Formula & Space group & Theory & Formation enthalpy [eV/atom] \\
\hline
TbMnGe & Pnma & r2SCAN meta-GGA & -0.71 \\